Computed values

Calculations on SrNb₂O₆ (C2/m, No. 12) with DFT (PBEsol) yield a CBM effective mass of 1.09 m_e. With r2SCAN meta-GGA, we obtain for HfTiNi2Ge4 (P4mm) (at 10 GPa) a calculated E_g of 0.00 eV. With r2SCAN meta-GGA, we obtain for SrThBr₆ (R-3, No. 148) (remark: doubtful) a harmonic mean of the directional hole effective masses of 3.180 m_e. Calculations on Sr₃Ca₃GeO₈ (C2/m, No. 12) ((001) biaxial strain, ε = +1.5%) with vdW-DF-C09 yield a calculated E_g of 2.00 eV. With vdW-DF-C09, we obtain for ScAg₃As₂O₈ (C2/m, No. 12) a CBM effective mass of 0.36 m_e. With MACE-MPA-0 (machine-learned potential), we obtain for CsCl3 (R-3m) a single-crystal elastic constant C44 of 5.54 GPa, a Poisson's ratio ν_H in the Hill approximation of 0.274, a polycrystalline P-wave velocity of 2.638 km/s, a polycrystalline transverse sound velocity of 1.472 km/s and a Debye temperature Θ_D from the average sound velocity of 148.9 K. With TM, we obtain for YWN₃ (R3c, No. 161) (at a pressure of 5 GPa) a cell volume per atom of 11.9 Å³/atom. With r2SCAN+SOC, we obtain for CuAg4In3 (P-6m2) a ΔE_f of 0.11 eV atom⁻¹.